Calculated properties

Calculations on ordered Cd0.125Zn0.875S0.625Se0.375 [P3m1, no. 156] with N12 yield an orientationally averaged effective hole mass (harmonic average) of 0.450 m0. With vdW-DF-C09, we obtain for PdSi2 [Fm-3m] (on the lattice of NiSi2) a calculated bandgap of 0.00 eV.